Calculated properties

Task: estimate the RPA@r²SCAN result for intermetallic TiRuRhIn (F-43m, cubic).
Answer: ΔH_f -0.63 eV atom⁻¹

Q: What does LDA give for HgAl2Se2Te2 (C2, monoclinic) (remark: doubtful: it includes the strain energy of another functional's geometry)?
A: The ΔH_f is -0.50 eV atom⁻¹.

Q: What does HSE give for CaSnN2O8 (C2/m, monoclinic)?
A: The ΔH_f is -0.77 eV atom⁻¹.

Task: estimate the r²SCAN-L result for intermetallic SrPd5 (P6/mmm, hexagonal).
Answer: ΔH_f -0.37 eV atom⁻¹

Task: estimate the MACE-MPA-0 (machine-learned potential) result for Ag2In4Ni2BiSb3 (C2, monoclinic).
Answer: ΔH_f 0.05 eV atom⁻¹

Q: What does r²SCAN+D3(BJ)-ATM give for ordered Hf1.5Ti1.5In (C222, orthorhombic)?
A: The ΔH_f is -0.17 eV atom⁻¹.

Task: estimate the MS2 result for Cs3KTe2 (P-4m2) (remark: doubtful: it includes the strain energy of another functional's geometry).
Answer: ΔH_f -1.08 eV atom⁻¹

Task: estimate the r²SCAN result for RbAgInF6 (C2).
Answer: ΔH_f -2.31 eV atom⁻¹

Q: What does LDA give for ordered Mg0.5Zn0.5RbF3 (Fm-3m, cubic)?
A: The ΔH_f is -3.13 eV atom⁻¹.

Task: estimate the PET-OMat-S (machine-learned potential) result for ordered HgSe0.5S0.25Te0.25 (Pm, monoclinic).
Answer: ΔH_f -0.15 eV atom⁻¹

Q: What does PET-OMAD-S (machine-learned potential) give for BaAg2SnS2Se2 (C2, monoclinic)?
A: The ΔH_f is -0.74 eV atom⁻¹.

Task: estimate the r²SCAN+SOC result for B3Al2As4Sb (R3m).
Answer: ΔH_f -0.05 eV atom⁻¹

Task: estimate the PBEsol+SOC result for ordered Ti1.5Zr0.5CAs (P3m1, trigonal) (remark: doubtful: it includes the strain energy of another functional's geometry).
Answer: ΔH_f -0.96 eV atom⁻¹

Task: estimate the HSE result for intermetallic AgCuAl (I4mm, tetragonal).
Answer: ΔH_f -0.12 eV atom⁻¹

Task: estimate the r²SCAN result for indium bismuth telluride (InBiTe2) (R3m, rhombohedral).
Answer: ΔH_f -0.26 eV atom⁻¹

Task: estimate the GGA-PBEsol result for Mg2CdZnSe2S2 (Cm).
Answer: ΔH_f -0.98 eV atom⁻¹

Q: What does optB86b-vdW give for intermetallic NiPtCu8 (P4/m, tetragonal) (remark: doubtful: it includes the strain energy of another functional's geometry)?
A: The ΔH_f is -0.04 eV atom⁻¹.

Q: What does LDA give for Mg2GeSiP4 (I-4) (remark: doubtful: it includes the strain energy of another functional's geometry)?
A: The ΔH_f is -0.37 eV atom⁻¹.

Q: What does revTPSS give for BaCaAu2Bi2 (P-3m1) (remark: doubtful: it includes the strain energy of another functional's geometry)?
A: The ΔH_f is -0.70 eV atom⁻¹.

Task: estimate the HSE result for In4HgSeTe2 (P2/m, monoclinic).
Answer: ΔH_f -0.29 eV atom⁻¹

Q: What does GGA-PBEsol give for Ba3TiS4O (R3m)?
A: The ΔH_f is -2.07 eV atom⁻¹.

Task: estimate the HSE result for Mg4Pt2SnGe (P-6m2) (remark: doubtful: it includes the strain energy of another functional's geometry).
Answer: ΔH_f -0.64 eV atom⁻¹

Q: What does PET-OMat-S (machine-learned potential) give for silver tantalum selenide (AgTaSe3) (Cmcm, orthorhombic)?
A: The ΔH_f is -0.49 eV atom⁻¹.

Task: estimate the GGA-PBEsol result for Ga4GeAs2Se (I-42m).
Answer: ΔH_f -0.29 eV atom⁻¹